At the r2SCAN level, MgAl2O4 spinel (under biaxial strain of -2.4% in the (111) plane, other dimensions fixed) shows an energy difference ΔE with respect to the unstrained lattice of 18.91 meV per atom and an average in-plane stress (tensile positive) of -13.61 GPa. According to PBEsol, MgIn2HfO6 in R3 (uniaxial [11-20] strain of -4.5%, laterally clamped) has an energy difference ΔE with respect to the unstrained lattice of 22.20 meV per atom and a uniaxial stress (tension positive) of -13.38 GPa. At the PBEsol level, Pb2Sb2O4BrCl in Amm2 (+1.6% axial strain in the [001] direction) shows an energy difference ΔE with respect to the unstrained lattice of 0.641 meV per atom and a uniaxial stress (tension positive) of 0.668 GPa. At the PBEsol level, SnB2TiO6 in R-3 (ε_biax = -1.6% in the (11-20) plane) shows an energy difference ΔE with respect to the unstrained lattice of 4.022 meV per atom and an average in-plane stress (tensile positive) of -3.720 GPa.